rev-vdW-DF2 predicts that the band of the rock of CH3 bonded to N (the 2nd highest in wavenumber of 3 such; one mode per cell) at the reacting site after the step O-Hf(C5H5)(NMe2)2* → O-HfH(C5H5)(NMe2)* + MeN=CH2 (earlier: HfCp(NMe2)3 binds at O-H and loses NMe2 as HNMe2) on α-cristobalite SiO₂(101) with a single-silanol density of 4.9 nm⁻² (supercell cross-section 1.6 nm²) (remark: such values missed their lab check in r2SCAN+rVV10; the product may have lower forms) has a wave number (harmonic) of 1112 cm^-1.